compound	space group	functional	result
La3Ag4In4	Immm	r²SCAN	unscreened plasma frequency 2.66 eV; rms band velocity at the Fermi level 3.21 ×10⁵ m/s; resistivity–mean free path product (ρλ) 24.3 ×10⁻¹⁶ Ω m²; lowest Drude plasma frequency 2.17 eV; maximum plasma energy ħω_p 3.17 eV; ρλ product along the best axis 18.0 ×10⁻¹⁶ Ω m²
Sc3GeN	Cmcm	r²SCAN	unscreened plasma frequency 3.37 eV; rms band velocity at the Fermi level 3.57 ×10⁵ m/s; resistivity–mean free path product (ρλ) 18.6 ×10⁻¹⁶ Ω m²; lowest Drude plasma frequency 1.43 eV; maximum plasma energy ħω_p 5.18 eV; ρλ product along the best axis 8.54 ×10⁻¹⁶ Ω m²
RuOF2	P21/c	r²SCAN	largest local spin moment inside an integration sphere 0.69 μB; energy of the lowest competing magnetic order relative to the lowest altermagnetic order -105 meV per magnetic atom
KAuBrCl2	C2/m	HSE06	calculated lowest direct bandgap 1.64 eV; calculated band gap with SOC 1.50 eV; calculated lowest direct bandgap including spin-orbit interaction 1.55 eV
CsLaCdSe3	Cmcm	r2SCAN+rVV10	energy separation between the two highest valence bands 0.00 eV
Zn2VO(PO4)2	I4cm	r2SCAN+U	K/G 2.92; longitudinal elastic wave velocity (v_l) 5.69 km s⁻¹; transverse elastic wave velocity v_t 2.76 km s⁻¹; v_m 3.10 km s⁻¹; θ_D 394 K; amorphous limit of the lattice thermal conductivity 1.1 W m⁻¹ K⁻¹
Gd3CuSiS7	P63	r²SCAN	site-averaged Gd spin moment (incl. induced contributions) 7 μB
CaPu2B10O19	C2	r²SCAN	atomic volume 10.1 Å³ per atom
C11H13NO3	P-1	r2SCAN+rVV10	E above hull 147 meV per atom; E_coh per atom 4.89 eV per atom; mass per unit volume 1.43 g/cc
Ti8RhCu3	P4/mmm	r²SCAN	second-order elastic constant C11 242 GPa; second-order elastic constant C12 80.5 GPa; second-order elastic constant C13 116 GPa; second-order elastic constant C33 176 GPa; second-order elastic constant C44 90.7 GPa; second-order elastic constant C66 55.0 GPa
Hf2GaGe	P21/m	r²SCAN	Hf 5d contribution to N(E_F) in states per eV per Hf atom 0.60; Ga 4s contribution to N(E_F) in states per eV per Ga atom 0.005; Ga 4p contribution to N(E_F) in states per eV per Ga atom 0.086; Ge 4s contribution to N(E_F) in states per eV per Ge atom 0.005; Ge 4p contribution to N(E_F) in states per eV per Ge atom 0.062
BaSn3Ge	Cm	r²SCAN	shortest Sn–Ge distance 2.84 Å; shortest Ba–Sn distance 3.62 Å
CsLaCo2Br8	R-3	r2SCAN+U+rVV10	energy separation to the next valence band of the same spin 0.01 eV
K3AcNp2S6	C2/m	r2SCAN+rVV10	neptunium site moment 3.66 μB
Eu2Si	Pnma	HSE06	calculated spin-resolved band gap (one channel) 0.65 eV
SrPdGa11	C2/m	r²SCAN	EFG V_zz (Sr) 3.91 ×10²¹ V/m²; η_Q(Sr) 0.45; Sr quadrupolar coupling constant C_Q (absolute value) 28.8 MHz; highest Sr NQR frequency 4.73 MHz